Within r2SCAN+rVV10, BaPtBi$_{2}$ in Cmcm, no. 63 is found to have a width of the energy range where the principal components of Re ε differ in sign of 0.00 eV and a mean imaginary dielectric constant ε₂ due to interband transitions at wavelengths of 800 to 2500 nm of 27. Within r2SCAN+rVV10, Th$_{5}$PSe$_{4}$ in I4/mmm, no. 139 is found to have a width of the energy range where the principal components of Re ε differ in sign of 0.00 eV and a mean imaginary dielectric constant ε₂ due to interband transitions at wavelengths of 800 to 2500 nm of 27.